Computed values

Crystal  Symmetry  Case  Method  Remark  Substitution energy [eV]
MgCr4S8  R-3m  Fe substituting for Cr (site 2 of 2), 1 in 8  mBEEF  doubtful: it includes the strain energy of another functional's geometry  1.12